Calculated properties

With r2SCAN meta-GGA, we obtain for an In atom (neighbours O at 2.07, 2.08, 2.21, 2.27, 2.31 and 2.37 Å; nearest metal Zn at 3.06 Å; 4.49 Å from the defect) at an O vacancy (charge +1; the missing O was bonded to 1 In, 1 Ga and 1 Zn; nearest metals Ga at 1.6 Å, Zn at 1.8 Å, In at 2.0 Å, Zn at 3.4 Å and In at 3.4 Å) in amorphous InGaZnO<sub>4</sub> cooled from the melt at 3 K/ps (remark: not checked against measurements; a learned potential made the glass; this method's Ga and In couplings were 30 to 70% too small in two measured radicals; the isotropic part lacks core polarization; this form is never the stable one in HSE06) an isotropic hyperfine parameter a for In-115 of 147 MHz, a ¹¹⁵In hyperfine coupling tensor principal component (smallest in magnitude) of 143 MHz, a principal value of A(¹¹⁵In) with the second-largest magnitude of 144 MHz and a largest-magnitude principal value of the ¹¹⁵In hyperfine tensor of 155 MHz. Calculations on the (31-42) twin boundary in hcp Zr with RPBE (remark: the same calculation in r2SCAN missed its lab check; may depend on the cell's size; the boundary is a wide layer) yield a GBE (grain boundary energy) of 0.617 J m-2. Calculations on single silver atom on free-standing graphene with a V6 hexavacancy (one ring) with HSE06+rVV10 on r2SCAN+rVV10 geometries (remark: the same calculation in r2SCAN+rVV10 missed its lab check) yield an E<sub>b</sub> at the lowest-energy site, relative to the free atom (positive = bound) of 4.26 eV and a ΔE at the most stable site, relative to an adatom on the defect-free sheet of -4.08 eV. With ωB97M-V//PBE0-D3(BJ), we obtain for the gas-phase reaction GaH2(OMe) → GaH2 + OMe (remark: not checked against measurements) a ΔH<sub>diss</sub>(298 K) of the bond of 385.3 kJ/mol, a reaction Gibbs energy, Δ<sub>r</sub>G, at T = 298 K and p = 1 bar of 339 kJ/mol, a reaction Gibbs energy, Δ<sub>r</sub>G, at T = 500 K and p = 1 bar of 307 kJ/mol and a reaction Gibbs energy, Δ<sub>r</sub>G, at T = 700 K and p = 1 bar of 276 kJ/mol. With HISS, we obtain for a missing N atom next to a Si-on-N antisite (v<sub>N</sub>–Si<sub>N</sub>) in β-Si<sub>3</sub>N<sub>4</sub> (No. 176) (first N site 3-coordinate by Si, mean 1.74 Å, second N site 3-coordinate by Si, mean 1.74 Å, spin-only moments 0 μB (charge -2) and 1 μB (charge -3)) (remark: such values missed their lab check) a vertical optical transition energy for electron ionization at q = -3 of 1.30 eV and a vertical emission energy for radiative hole capture at charge state -3 of 5.32 eV. With HSE06 ΔSCF on r2SCAN geometries, we obtain for an In atom (with a share of the trapped electrons; neighbours O at 2.15, 2.18, 2.21 and 2.29 Å; nearest metal In at 3.12 Å; 3.82 Å from the defect) at interstitial H (charge -1; as a hydroxyl; nearest metals In at 2.6 Å, In at 2.6 Å, In at 3.2 Å, Ga at 3.2 Å and In at 3.3 Å) in amorphous oxide of In and Ga in the atomic ratio 3:1 (remark: not checked against measurements; a learned potential made the glass; it may ionize in a larger cell; metals trap two of the electrons, and in HSE06 such forms are almost never as stable as charge +1; without the cell's charged background, about 0.2 eV higher per unit of positive charge) an In 3d chemical shift in binding energy, referenced to the average of all In sites in the defect-free film of -0.32 eV. With r2SCAN molecular dynamics, we obtain for one impact of a neutral 6.8 eV Xe atom on pristine Pt(111) (30° off normal, 0 K slab, initial line of flight 1.38 and 1.69 Å from two Pt atoms of the top layer, depth z positive into the slab from the outermost host atom) (remark: one trajectory, not a mean) a nearest-neighbor distance of the projectile at t = 118.7 fs of 2.24 Å, a nearest-neighbor distance of the projectile at t = 154.7 fs of 2.68 Å, a nearest-neighbor distance of the projectile at t = 190.7 fs of 2.79 Å, a nearest-neighbor distance of the projectile at t = 226.7 fs of 3.08 Å, a nearest-neighbor distance of the projectile at t = 298.7 fs of 3.91 Å and a nearest-neighbor distance of the projectile at t = 334.7 fs of 4.45 Å. With HSE06-D3(BJ)//r2SCAN+rVV10, we obtain for the reaction O-H* + MoF6 → O-MoF5* + HF on a-Ta<sub>2</sub>O<sub>5</sub> (4.7 OH/nm²) (simulation cell cross-section 1.27 nm²) (remark: r2SCAN+rVV10 missed its lab check on barriers; a lower path may exist; a proton moves first, over the path's highest saddle; one patch of a glass that a learned potential made; other bonds change too; the slab has a lower form) a transition-state energy (relative to the separated reactants, after a proton's move) of -1.54 eV. Calculations on the gas-phase reaction RuO → Ru + O with ωB97M-V//PBE0-D3(BJ) (remark: not checked against measurements; spin-orbit coupling is treated only roughly) yield a ΔH<sub>diss</sub>(298 K) of the bond of 448.6 kJ/mol, a reaction Gibbs energy, Δ<sub>r</sub>G, at T = 298 K and p = 1 bar of 416 kJ/mol, a reaction Gibbs energy, Δ<sub>r</sub>G, at T = 500 K and p = 1 bar of 393 kJ/mol and a reaction Gibbs energy, Δ<sub>r</sub>G, at T = 700 K and p = 1 bar of 370 kJ/mol. Calculations on the reaction OH* + BuPO3H2 → O2P(OH)Bu* + H2O (BuPO3H2 = butylphosphonic acid) on methylated amorphous SiO<sub>2</sub> with 2.8 Si-CH<sub>3</sub>/nm² and 1.4 OH/nm² (model of SiOCH) (in-plane cell area 1.45 nm², pressure of the gas 10 Pa) with transition-state theory on ωB97M-V//r2SCAN+rVV10 (remark: r2SCAN+rVV10 missed its lab check on sticking probabilities; one patch of a glass that a learned potential made; the slab may have a lower form) yield an Arrhenius activation energy at 250 °C, relative to the adsorbed state of 0.79 eV, a decadic logarithm of the rate coefficient in s⁻¹ for reaction out of the adsorbed state at 250 °C of 4.1, a log10 k<sub>r</sub> (reverse reaction, k<sub>r</sub> in s⁻¹) at 250 °C of 7.7 and a log10 of the reaction probability at 250 °C of -3.8. With r2SCAN meta-GGA, we obtain for Pt on Cu's site next to a vacancy of Cu in Cu (Fm-3m) (in the lowest form on its migration path) (remark: the same calculation in PBEsol missed its lab check) a minimum principal component of the elastic dipole tensor (positive = expansive) of -0.1 eV, a median of the three elastic dipole tensor eigenvalues (positive when the crystal tends to expand) of 0.7 eV and a P<sub>1</sub> (elastic dipole principal values ordered P<sub>1</sub> ≥ P<sub>2</sub> ≥ P<sub>3</sub>, positive for dilatation of the crystal) of 0.9 eV. With r2SCAN meta-GGA, we obtain for interstitial Co (Co<sub>i</sub>) diffusion in C (No. 227) (path: the lowest for long-range travel, charge 0) (remark: a rival form or path lies close; this method missed its lab check) a lowest principal value of the migration dipole tensor, P<sub>saddle</sub> − ⟨P<sub>ground</sub>⟩ with the ground state averaged over its orientations (positive when it dilates the lattice) of -26.1 eV, an intermediate principal value of the saddle-point elastic dipole tensor relative to the orientation-averaged ground state (positive = expansive) of -2.9 eV and a max. principal value of the migration dipole tensor, transition state minus orientational average of the ground state (> 0 for expansion) of 23.5 eV. Calculations on substitutional N next to substitutional B (N<sub>Si</sub>–B<sub>Si</sub>) in Si (charge -1, spin 1/2, about C3v symmetry, nucleus: N with 3 Si at 1.83 to 1.84 Å, part of the defect, 3.48 Å from the atom with the most spin) with r2SCAN on HSE06 geometries (remark: sensitive to the k-mesh; in a test radical the isotropic part was over 25% off the all-electron value) yield an isotropic hyperfine parameter A<sub>iso</sub> of ¹⁴N of 30.5 MHz and a nitrogen-14 anisotropic hyperfine parameter (A∥ − a)/2 of 0.37 MHz. Calculations on an O atom (bonded to 3 Al at 1.77 to 1.83 Å; 4.8 Å into the amorphous Al2O3 from the interface at the C face (000-1) of 4H-SiC) in a stack of Al2O3 on 4H-SiC(0001) with PBEsol ΔSCF on HSE06 geometries (remark: atoms' shifts narrowly missed their lab check; one small model of the interface) yield an O 1s XPS peak shift towards higher binding energy from the average position inside the amorphous Al<sub>2</sub>O<sub>3</sub> of 0.61 eV, an O 1s binding energy shift without final-state screening, measured from the average line inside the amorphous Al<sub>2</sub>O<sub>3</sub> of 0.59 eV and an O 1s binding-energy shift due to final-state effects (reference: average line inside the amorphous Al<sub>2</sub>O<sub>3</sub> film) of 0.02 eV. Calculations on cymene adsorbed on Ru(10-11) (cymene: p-cymene) with optB88-vdW//rev-vdW-DF2 (remark: the same calculation in rev-vdW-DF2 missed its lab check) yield an adsorption energy (negative values indicate binding) of -2.82 eV and a ΔE<sub>form</sub> (ref. CH<sub>4</sub>(g) and H<sub>2</sub>(g)) of 5.72 eV. Calculations on an inhibitor layer of butyltrihydroxysilane (bound by Si(nBu)(OH)3 + OH* → SiC4H11O3* + H2O) on a-HfO<sub>2</sub> (6.7 OH/nm²) (simulation cell cross-section 1.19 nm²) with rev-vdW-DF2//r2SCAN+rVV10 (remark: r2SCAN+rVV10 missed its lab check on layers' densities and losses; one patch of a glass that a learned potential made; sensitive to the site; some protons have moved) yield a reaction energy per newly adsorbed molecule as the surface density rises from 0 to 0.8 molecules/nm² of -1.24 eV, a reaction energy per newly adsorbed molecule as the surface density rises from 0.8 to 1.7 molecules/nm² of -1.12 eV, a reaction energy per newly adsorbed molecule as the surface density rises from 1.7 to 2.5 molecules/nm² of -0.82 eV, a reaction energy per newly adsorbed molecule as the surface density rises from 2.5 to 3.3 molecules/nm² of -0.87 eV, a reaction energy per newly adsorbed molecule as the surface density rises from 3.3 to 4.2 molecules/nm² of -0.39 eV and a reaction energy per newly adsorbed molecule as the surface density rises from 4.2 to 5 molecules/nm² of 0.15 eV.